Computed values

Ca4Sn2Se7S in Pm / PBEsol / polycrystalline shear modulus in the Voigt-Reuss-Hill approximation 25.68 GPa / VRH Young's modulus 65.82 GPa / maximum zone-centre phonon frequency ω_max of the modelled cell 279.0 cm⁻¹ / Ca2SnS4–Ca2SnSe4 mixing energy (Pbam endmembers as reference) -4.235 meV atom⁻¹ / Poisson's ratio (Hill) 0.281 / longitudinal wave velocity of the polycrystalline aggregate 4.261 km s⁻¹
MgScInGa in Pmmm, No. 47 / PET-OMat-S (machine-learned potential) / polycrystalline shear modulus in the Voigt-Reuss-Hill approximation 38.70 GPa / VRH Young's modulus 95.72 GPa / Poisson's ratio (Hill) 0.237 / longitudinal wave velocity of the polycrystalline aggregate 4.654 km s⁻¹ / isotropic aggregate VS 2.733 km s⁻¹ / Debye temperature from elastic constants 330.4 K
LaYV2O8 in I-4m2 / PET-OMAD-S (machine-learned potential) / polycrystalline shear modulus in the Voigt-Reuss-Hill approximation 43.42 GPa / VRH Young's modulus 115.5 GPa / maximum zone-centre phonon frequency ω_max of the modelled cell 873.2 cm⁻¹ / YVO4–LaVO4 mixing energy (I41/amd endmembers as reference) 18.83 meV atom⁻¹ / Poisson's ratio (Hill) 0.331 / longitudinal wave velocity of the polycrystalline aggregate 6.207 km s⁻¹
La2Co5NiCu4 in Cmmm, No. 65 / PET-OMat-S (machine-learned potential) / polycrystalline shear modulus in the Voigt-Reuss-Hill approximation 47.67 GPa / VRH Young's modulus 125.7 GPa / maximum zone-centre phonon frequency ω_max of the modelled cell 280.7 cm⁻¹ / LaNi3Cu2–LaCo3Cu2 mixing energy (P6/mmm endmembers as reference) 10.05 meV atom⁻¹ / Poisson's ratio (Hill) 0.318 / longitudinal wave velocity of the polycrystalline aggregate 4.660 km s⁻¹
CsNa2CuO2 in I4/mmm, No. 139 / PBEsol / polycrystalline shear modulus in the Voigt-Reuss-Hill approximation 9.06 GPa / VRH Young's modulus 25.31 GPa / c11 66.52 GPa / c12 24.56 GPa / c13 33.54 GPa
TaMoGe2Si2 in Amm2, No. 38 / PET-MAD-S 1.6 (machine-learned potential) / polycrystalline shear modulus in the Voigt-Reuss-Hill approximation 135.3 GPa / VRH Young's modulus 317.6 GPa / Poisson's ratio (Hill) 0.174 / longitudinal wave velocity of the polycrystalline aggregate 6.156 km s⁻¹ / isotropic aggregate VS 3.868 km s⁻¹ / Debye temperature from elastic constants 518.3 K
MoPt2Co in P4/mmm, No. 123 / HSE06 (remark: doubtful: differences from other cells or methods may come from unequal k-meshes, smearings or other settings) / polycrystalline shear modulus in the Voigt-Reuss-Hill approximation 124.3 GPa / VRH Young's modulus 316.2 GPa / c11 515.4 GPa / c12 50.00 GPa / c13 145.9 GPa / c33 368.6 GPa
Zn2Hg4STe5 in P3m1, No. 156 / PET-OMAD-S (machine-learned potential) / polycrystalline shear modulus in the Voigt-Reuss-Hill approximation 14.04 GPa / VRH Young's modulus 38.15 GPa / c11 67.09 GPa / c12 32.55 GPa / c13 31.32 GPa / c33 79.87 GPa